Computed values

Crystal & Space group & Case & Theory & Remark & Result \\
\hline
the aqueous cleavage of the Hf-O bond of Hf(OH)3-OSi(OH)3 (a cluster model of a silicate of Hf) by F⁻ & - & 3 further explicit waters, etchant at 1 mol/L, a path on which the metal first binds the new group & ωB97M-V/C-PCM//B3LYP-D4 & this method missed its lab check; includes the metal's uptake of water; the metal may hold too few waters; forms with a further bridge, which can be much lower, were left out & G_rel of the reactant complex (RC) at 25 °C, with the infinitely separated reactants set to zero -85.8 kJ mol⁻¹; relative Gibbs energy of TS1 (Hf-F formation, 25 °C, separated reactants taken as zero) -49.9 kJ mol⁻¹ \\
α-quartz SiO2 & P3221 & Hf on Si's site next to Hf on Si's site, charge +1, spin 1/2, about C1 symmetry, nucleus: O with 2 Hf at 2.08 to 2.14 Å, with the most spin & HSE06 & - & smallest-magnitude principal value of the ¹⁷O hyperfine tensor 85.0 MHz; ¹⁷O HFC principal value A_ii (second largest in magnitude) 86.3 MHz; principal component of A(¹⁷O) with the largest absolute value -296 MHz; core-polarization contribution to the ¹⁷O isotropic hyperfine coupling constant 108 MHz \\
wurtzite gallium nitride & - & complex formed by a phosphorus substitutional on nitrogen and an iron substitutional on gallium, charge -1, spin 2, about Cs symmetry, nucleus: N with 4 Ga at 1.95 to 1.98 Å, 2.79 Å from the atom with the most spin & r²SCAN on HSE06 geometries & in a test radical the isotropic part was over 25% off the all-electron value & isotropic part of the nitrogen-14 hyperfine tensor 4.32 MHz; dipolar hyperfine coupling T of ¹⁴N (A∥ = A_iso + 2T) 0.41 MHz \\
β-silicon nitride & #176 & complex formed by an oxygen substitutional on nitrogen and a hafnium substitutional on silicon, charge 0, spin 1/2, on the N site with 3 Si at a mean 1.73 Å, about Cs symmetry, nucleus: O with 2 Si at 1.70 Å and 1 Hf at 2.08 Å, part of the defect, 2.08 Å from the atom with the most spin & HSE06 & this charge is never the stable one & smallest-magnitude principal value of the ¹⁷O hyperfine tensor -1.35 MHz; ¹⁷O HFC principal value A_ii (second largest in magnitude) 5.18 MHz; principal component of A(¹⁷O) with the largest absolute value 5.23 MHz; core-polarization contribution to the ¹⁷O isotropic hyperfine coupling constant 0.61 MHz \\